First-principles data

When WO2Cl2 adsorbed on the W (110) facet is calculated with optB88-vdW//rev-vdW-DF2 (remark: the same calculation in rev-vdW-DF2 missed its lab check; a pose with a barely broken bond is lower; some starts fell apart, so it may be short-lived), the adsorption energy (negative values indicate binding) is -4.08 eV and the E_f (vs. W(s), HCl(g), H2O(g), H2(g)) is -5.23 eV.
We ran PBEsol + defect scattering theory on In on Ru's site in RuAl (space group Pm-3m) (remark: not checked against measurements) and found that its dilute-limit defect resistivity per at.% is 6.01 μΩ cm per at.%.
When wurtzite AlN doped with 4.17% B on the cation sites (ε = +2% (biaxial), (0001) film, Al46B2N48 SQS supercell, collective wurtzite-to-wurtzite inversion via the layered-hexagonal geometry) is calculated with r2SCAN+rVV10 (remark: this method missed its lab check; real films switch at far lower fields), the intrinsic coercive field for forward switching, from the steepest slope of the energy path is 30.4 MV/cm and the backward intrinsic coercive field (maximum-slope estimate from the switching path) is 30.4 MV/cm.
When interstitial Si in alpha-quartz SiO2 (space group P3221) (net spin 0 μB at charge +4 and 1 μB at charge +3, in a metastable form at charge +3) is calculated with DD-r2SCAN (remark: one charge is never the lowest (negative U); an unsure charge correction), the ΔQ in the one-dimensional configuration coordinate diagram (+4/+3) is 7.81 amu^½ Å and the largest atomic displacement between the +4 and +3 charge states is 0.69 Å.
When a full inhibitor layer of CF3C2H4SH (bound by CF3C2H4SH → C3H4SF3* + ½ H2) on bare Ru(0001) (1.57 nm² cell, 5.7 molecules per nm²) is calculated with r2SCAN+rVV10, the surface work function is 5.23 eV.
We ran r2SCAN meta-GGA on a Zn atom (bonded to 5 O; 2.23 Å from the defect) at interstitial H (charge +1; as a hydroxyl; nearest metals Zn at 2.2 Å, Ga at 2.4 Å, In at 2.7 Å, Ga at 2.8 Å and In at 2.9 Å) in InGaZnO4 in the amorphous phase (remark: such values missed their lab check; a learned potential made the glass) and found that its zinc-67 quadrupolar coupling C_Q is -18.1 MHz and its asymmetry parameter η of the electric field gradient tensor is 0.64.
We ran HSE06 + Boltzmann transport with a constant mean free path on LaPd2Ga2 (space group No. 129) (after r2SCAN structural relaxation) (remark: not checked against measurements; a lower, magnetic state may exist) and found that its transverse orbital magnetoresistance Δρ/ρ at Bλ = 100 T nm (averaged over three axes) is 3.1 %, its transverse orbital magnetoresistance Δρ/ρ at Bλ = 1000 T nm (averaged over three axes) is 74 %, its longitudinal orbital MR ratio [ρ(B) − ρ(0)]/ρ(0) at Bℓ = 100 T nm, three-axis mean is 1.5 % and its longitudinal orbital MR ratio [ρ(B) − ρ(0)]/ρ(0) at Bℓ = 1000 T nm, three-axis mean is 24 %.
We ran r2SCAN ΔSCF on r2SCAN+rVV10 geometries on a C atom (in C2H5Al; bonded to 3 H and C) of reacted AlEt3 (split into C2H5Al (on O) and 2 × C2H5 (on Al)) on clean α-Al2O3(0001) (surface coverage 0.73 nm⁻²) (remark: not checked against measurements; other products may be lower) and found that its C 1s chemical shift ΔEb against C with 3 H and one C as neighbours in a free triethylaluminium (TEAl) molecule is -1.47 eV, its initial-state part of the C 1s shift (relative to C bonded to 3 H and C in gaseous AlEt3) is -0.58 eV and its final-state (screening) part of the C 1s shift (relative to C bonded to 3 H and C in gaseous AlEt3) is -0.89 eV.
When the point defect C_As in cubic gallium arsenide (1×10²⁰ cm⁻³ of defects in the -1 charge state, neglecting phonon-carrier scattering) is calculated with r2SCAN + T-matrix and Boltzmann transport (remark: this method missed its lab check on dopants that give free carriers; the defect's scattering is probably a little low), the thermal conductivity (lattice part, 200 K) is 44.4 W/(m·K), the thermal conductivity (lattice part, 400 K) is 23.2 W/(m·K) and the thermal conductivity (lattice part, 600 K) is 15.6 W/(m·K).
We ran transition-state theory on HSE06-D3(BJ)//r2SCAN+rVV10 with a CCSD(T) cluster correction on the etch step (*Si)SiF3 + HCl(g) → *SiH + SiClF3(g) (HCl breaking the last Si-Si back bond; once the site has reacted with 2 F2) on (2×1)-reconstructed Si(100) surface with each dimer atom capped by a single F (lateral cell size: 1.18 nm²) (remark: r2SCAN+rVV10 missed its lab check on barriers) and found that its common logarithm of the rate in s⁻¹ per empty site for crossing the barrier from the gas at 1 Torr and 25 °C is -29.3, its common logarithm of the rate in s⁻¹ per empty site for crossing the barrier from the gas at 1 Torr and 250 °C is -15.5, its common logarithm of the rate in s⁻¹ per empty site for crossing the barrier from the gas at 1 Torr and 600 °C is -8.1 and its log₁₀ of the surface reaction rate constant k (s⁻¹) from the adsorbed state at 25 °C is -22.1.
We ran LAK on r2SCAN geometries on an In atom (neighbours O at 2.08, 2.15, 2.21, 2.21 and 2.26 Å; nearest metal Zn at 3.33 Å; 5.16 Å from the defect) at an O vacancy (charge +1; the missing O was bonded to 2 In, 1 Ga and 1 Zn; nearest metals Ga at 2.0 Å, Zn at 2.5 Å, In at 2.7 Å, In at 3.1 Å and In at 3.6 Å) in amorphous indium gallium zinc oxide with an atomic ratio of In:Ga:Zn = 3:2:1 (remark: not checked against measurements; a learned potential made the glass; it may ionize in a larger cell; the isotropic part lacks core polarization; this form is never the stable one in HSE06) and found that its isotropic hyperfine interaction with the indium-115 nucleus is 293 MHz, its ¹¹⁵In hyperfine coupling tensor principal component (smallest in magnitude) is 288 MHz, its ¹¹⁵In hyperfine interaction along the principal axis of second-strongest coupling is 288 MHz and its ¹¹⁵In hyperfine interaction along the principal axis of strongest coupling is 303 MHz.
When cobalt replacing germanium at the Shockley partial of 30° character in germanium (space group No. 227) (Burgers vector 1/6⟨112⟩, line along ⟨110⟩, glide plane (111), core structure: glide set, with its core atoms paired along the line, one defect per 16.1 Å of line) is calculated with HSE06 on r2SCAN geometries (remark: not checked against measurements; an electronic state is unsure), the equilibrium charge state q at the dislocation core for EF = E_VBM + Eg/2 is -1 e, the lowest-formation-energy charge state in the bulk crystal, EF at midgap is -2 e, the 0/-1 charge-state transition energy in the bulk crystal, away from the dislocation, referenced to the bulk valence band edge is 0.11 eV and the -1/-2 charge-state transition energy in the bulk crystal, away from the dislocation, referenced to the bulk valence band edge is 0.25 eV.
We ran scalar-relativistic CCSD(T) on an isolated Ne⁰–Pb⁰ atom pair (b = 0 trajectory on the lowest electronic state found, as a function of relative translational energy) (remark: not checked against measurements; lacks spin-orbit coupling, which matters here) and found that its apsis of the collision at 1 eV is 2.114 Å, its apsis of the collision at 3 eV is 1.842 Å, its apsis of the collision at 10 eV is 1.548 Å, its apsis of the collision at 30 eV is 1.291 Å and its apsis of the collision at 100 eV is 1.021 Å.
We ran rev-vdW-DF2 on vanadium substituting for W next to a vacancy of Se in an isolated, free-standing 2H-WSe2 monolayer (remark: a carrier spreads over the cell; such values missed their lab check) and found that its (−/0) thermodynamic transition level above the valence band edge is 0.43 eV, its (−/0) thermodynamic transition level below the conduction band edge is 1.17 eV and its (0/-1) charge transition level relative to the vacuum level is -4.89 eV.
We ran r2SCAN+rVV10 on clean NiAl(110) with adsorbed Si2Cl6 (coverage 1.08 × 10¹⁴ cm⁻², molecular state) (remark: at best metastable, as a reacted form is lower in r2SCAN+rVV10) and found that its nearest nonbonded approach of adsorbate Cl to surface Al is 3.59 Å, its largest Si-Si bond length change, adsorbed minus free molecule is 0.030 Å and its largest Δr(Si–Cl) upon adsorption is 0.005 Å.
We ran DD-PBE0 on HSE06 geometries on the point defect Ru_i in monoclinic hafnia (space group No. 14) (spin-1/2 center with charge +3 and approximate inversion symmetry (Ci)) and found that its spin population summed over all Hf atoms is 0.00 electrons, its spin population summed over all O atoms is 0.21 electrons and its spin population summed over all Ru atoms is 0.79 electrons.